Calculated properties

We ran DFT-PBE on the (110) surface of zinc-blende gallium phosphide (film 9.6 angstroms in thickness) and found that its electron affinity χ is 4.29 eV. As measured, it has an electron affinity of 3.45 eV (single crystal, (110) face, cleaved surface, approximate preliminary value, photoemission).

We ran DFT-PBE on a thin (010)-oriented layer of zirconia (ZrO₂) (thickness t ≈ 10 Å) and found that its electron affinity χ is 3.77 eV.